Calculations on Ta incorporated on the Si sublattice (Ta<sub>Si</sub>) in zinc-blende GeSi with DD-RSH-CAM (remark: spin-orbit coupling matters here, and is left out; less sure for a partly filled d or f shell) yield a transition level above valence band (+1/0) of 0.35 eV, a transition level below conduction band (+1/0) of 0.65 eV, a transition level above valence band (0/-1) of 0.70 eV and a transition level below conduction band (0/-1) of 0.31 eV.